DD-PBE0 on HSE06 geometries run on hexagonal La2O3 (space group P-3m1), Ge on La's site next to N on O's site, charge +3, spin 1/2, on the O site with 4 La at a mean 2.39 Å, about C1 symmetry, nucleus: La with 6 O at 2.29 to 2.76 Å and 1 N at 2.71 Å, 2.71 Å from the atom with the most spin (remark: the isotropic part lacks core polarization) finished: isotropic part of the ¹³⁹La hyperfine tensor = -5.22 MHz, axial component T of the ¹³⁹La A-tensor (A∥ = a_iso + 2T) = 4.06 MHz